First-principles data

| compound | space group | method | near-Fermi-level density of states (DOS, window half-width ≈ 0.2 eV) [states/eV per atom] | Voigt–Reuss–Hill shear modulus [GPa] | VRH-averaged elastic modulus E [GPa] | structural energy difference relative to the P6222 form [meV atom⁻¹] | experimental value |
|---|---|---|---|---|---|---|---|
| alpha-MoSi2 | I4/mmm | PBE | 0.086 | 179.6 | 417.2 | -27.04 | shear modulus 164.8 GPa (tetragonal, about 95% dense, 5.991 g/cc), Young's modulus 407 GPa |